Computed values

| Crystal | Space group | System | Method | Result |
|---|---|---|---|---|
| orthorhombic rubidium gallium antimonide RbGaSb4 | Pnma | temperature: 300, bands: hse06, carriers: holes, doping: 19 | AMSET without the carriers' screening of phonons (r2SCAN's bands fitted to HSE06's, with spin-orbit coupling) | AMSET thermopower at 300 K for 10¹⁹ cm⁻³ hole doping 246 μV K⁻¹; (S²σ)_max for hole doping (AMSET, T = 300 K) 7.0 μW/(cm K²); (S²σ)_max for hole doping along the highest-PF axis (AMSET, T = 300 K) 10.4 μW/(cm K²); AMSET peak σS² along the most favorable axis divided by σS² along the least favorable axis at equal p-type doping and 300 K 4.8; figure of merit zT at 300 K and optimal hole doping, using an assumed value of κ_l 0.19 |
| cubic beryllium telluride | F-43m | - | AMSET (r2SCAN's bands fitted to HSE06's, with spin-orbit coupling) | AMSET thermopower at 300 K for 10¹⁹ cm⁻³ hole doping 251 μV K⁻¹; polar optical phonon scattering rate of holes in the pure crystal at 300 K 6.2 per ps; Fröhlich scattering fraction for holes in the impurity-free crystal at 300 K 61 % |
| orthorhombic cadmium antimonide CdSb2 | Pna21 | - | AMSET without the carriers' screening of phonons (r2SCAN's bands fitted to HSE06's, with spin-orbit coupling) | AMSET thermopower at 300 K for 10¹⁹ cm⁻³ hole doping 278 μV K⁻¹; polar optical phonon scattering rate of holes in the pure crystal at 300 K 16.6 per ps |
| LiHf2Co2CuSn2 | R3m | temperature: 300, bands: hse06, carriers: holes, doping: 19 | AMSET without the carriers' screening of phonons (r2SCAN's bands fitted to HSE06's, with spin-orbit coupling) | AMSET thermopower at 300 K for 10¹⁹ cm⁻³ hole doping 425 μV K⁻¹; (S²σ)_max for hole doping (AMSET, T = 300 K) 92.5 μW/(cm K²); (S²σ)_max for hole doping along the highest-PF axis (AMSET, T = 300 K) 105.3 μW/(cm K²); AMSET peak σS² along the most favorable axis divided by σS² along the least favorable axis at equal p-type doping and 300 K 1.2; figure of merit zT at 300 K and optimal hole doping, using an assumed value of κ_l 1.15 |
| Te7S2 | C2 | - | AMSET without the carriers' screening of phonons (r2SCAN's bands fitted to HSE06's, with spin-orbit coupling) | AMSET thermopower at 300 K for 10¹⁹ cm⁻³ hole doping 283 μV K⁻¹; polar optical phonon scattering rate of holes in the pure crystal at 300 K 28.3 per ps; Fröhlich scattering fraction for holes in the impurity-free crystal at 300 K 69 % |
| cubic Lu3Au3Bi4 intermetallic | I-43d | temperature: 300, bands: hse06, carriers: holes, doping: 19 | AMSET without the carriers' screening of phonons (r2SCAN's bands fitted to HSE06's, with spin-orbit coupling) | AMSET thermopower at 300 K for 10¹⁹ cm⁻³ hole doping 407 μV K⁻¹; (S²σ)_max for hole doping (AMSET, T = 300 K) 106.8 μW/(cm K²); (S²σ)_max for hole doping along the highest-PF axis (AMSET, T = 300 K) 106.8 μW/(cm K²); AMSET peak σS² along the most favorable axis divided by σS² along the least favorable axis at equal p-type doping and 300 K 1.0; figure of merit zT at 300 K and optimal hole doping, using an assumed value of κ_l 1.17 |
| cubic tin monosulfide | P213 | temperature: 300, bands: hse06, carriers: holes, doping: 19 | AMSET without the carriers' screening of phonons (r2SCAN's bands fitted to HSE06's, with spin-orbit coupling) | AMSET thermopower at 300 K for 10¹⁹ cm⁻³ hole doping 352 μV K⁻¹; (S²σ)_max for hole doping (AMSET, T = 300 K) 11.8 μW/(cm K²); (S²σ)_max for hole doping along the highest-PF axis (AMSET, T = 300 K) 11.8 μW/(cm K²); AMSET peak σS² along the most favorable axis divided by σS² along the least favorable axis at equal p-type doping and 300 K 1.0; figure of merit zT at 300 K and optimal hole doping, using an assumed value of κ_l 0.29 |
| orthorhombic cadmium diarsenide | Aea2 | temperature: 300, bands: hse06, carriers: holes, doping: 19 | AMSET without the carriers' screening of phonons (r2SCAN's bands fitted to HSE06's, with spin-orbit coupling) | AMSET thermopower at 300 K for 10¹⁹ cm⁻³ hole doping 343 μV K⁻¹; (S²σ)_max for hole doping (AMSET, T = 300 K) 12.7 μW/(cm K²); (S²σ)_max for hole doping along the highest-PF axis (AMSET, T = 300 K) 16.2 μW/(cm K²); AMSET peak σS² along the most favorable axis divided by σS² along the least favorable axis at equal p-type doping and 300 K 1.5; figure of merit zT at 300 K and optimal hole doping, using an assumed value of κ_l 0.31 |
| hexagonal K3Sb7O9S3 | P63 | - | AMSET (r2SCAN's bands fitted to HSE06's, with spin-orbit coupling) | AMSET thermopower at 300 K for 10¹⁹ cm⁻³ hole doping 448 μV K⁻¹; polar optical phonon scattering rate of holes in the pure crystal at 300 K 392.8 per ps; Fröhlich scattering fraction for holes in the impurity-free crystal at 300 K 97 % |
| monoclinic Te7Se2 | P2/c | temperature: 300, bands: hse06, carriers: holes, doping: 19 | AMSET without the carriers' screening of phonons (r2SCAN's bands fitted to HSE06's, with spin-orbit coupling) | AMSET thermopower at 300 K for 10¹⁹ cm⁻³ hole doping 388 μV K⁻¹ |
| rhombohedral NaBiTeSe | R3m | temperature: 300, bands: hse06, carriers: holes, doping: 19 | AMSET without the carriers' screening of phonons (r2SCAN's bands fitted to HSE06's, with spin-orbit coupling) | AMSET thermopower at 300 K for 10¹⁹ cm⁻³ hole doping 438 μV K⁻¹; (S²σ)_max for hole doping (AMSET, T = 300 K) 12.8 μW/(cm K²); (S²σ)_max for hole doping along the highest-PF axis (AMSET, T = 300 K) 15.9 μW/(cm K²); AMSET peak σS² along the most favorable axis divided by σS² along the least favorable axis at equal p-type doping and 300 K 2.4; figure of merit zT at 300 K and optimal hole doping, using an assumed value of κ_l 0.27 |
| tetragonal MgGa2GeN4 | I-42m | temperature: 300, bands: hse06, carriers: holes, doping: 19 | AMSET (r2SCAN's bands fitted to HSE06's, with spin-orbit coupling) | AMSET thermopower at 300 K for 10¹⁹ cm⁻³ hole doping 391 μV K⁻¹; (S²σ)_max for hole doping (AMSET, T = 300 K) 36.4 μW/(cm K²); (S²σ)_max for hole doping along the highest-PF axis (AMSET, T = 300 K) 37.1 μW/(cm K²); AMSET peak σS² along the most favorable axis divided by σS² along the least favorable axis at equal p-type doping and 300 K 1.0; figure of merit zT at 300 K and optimal hole doping, using an assumed value of κ_l 0.58 |
| trigonal Te4S | P3221 | temperature: 300, bands: hse06, carriers: holes, doping: 19 | AMSET without the carriers' screening of phonons (r2SCAN's bands fitted to HSE06's, with spin-orbit coupling) | AMSET thermopower at 300 K for 10¹⁹ cm⁻³ hole doping 260 μV K⁻¹; (S²σ)_max for hole doping (AMSET, T = 300 K) 15.4 μW/(cm K²); (S²σ)_max for hole doping along the highest-PF axis (AMSET, T = 300 K) 22.9 μW/(cm K²); AMSET peak σS² along the most favorable axis divided by σS² along the least favorable axis at equal p-type doping and 300 K 1.9; figure of merit zT at 300 K and optimal hole doping, using an assumed value of κ_l 0.32 |
| half-Heusler ZrIrAs | - | temperature: 300, bands: hse06, carriers: holes, doping: 19 | AMSET (r2SCAN's bands fitted to HSE06's, with spin-orbit coupling) | AMSET thermopower at 300 K for 10¹⁹ cm⁻³ hole doping 271 μV K⁻¹; (S²σ)_max for hole doping (AMSET, T = 300 K) 40.6 μW/(cm K²); (S²σ)_max for hole doping along the highest-PF axis (AMSET, T = 300 K) 40.6 μW/(cm K²); AMSET peak σS² along the most favorable axis divided by σS² along the least favorable axis at equal p-type doping and 300 K 1.0; figure of merit zT at 300 K and optimal hole doping, using an assumed value of κ_l 0.69 |
| orthorhombic AuSbTe | P212121 | - | AMSET without the carriers' screening of phonons (r2SCAN's bands fitted to HSE06's, with spin-orbit coupling) | AMSET thermopower at 300 K for 10¹⁹ cm⁻³ hole doping 217 μV K⁻¹; polar optical phonon scattering rate of holes in the pure crystal at 300 K 6.3 per ps; Fröhlich scattering fraction for holes in the impurity-free crystal at 300 K 59 %; AMSET electrical conductivity at 300 K for a hole concentration of 10¹⁹ cm⁻³ 436 S/cm |
| orthorhombic BaB2Se6 | Cmce | temperature: 300, bands: hse06, carriers: holes, doping: 19 | AMSET (r2SCAN's bands fitted to HSE06's, with spin-orbit coupling) | AMSET thermopower at 300 K for 10¹⁹ cm⁻³ hole doping 248 μV K⁻¹ |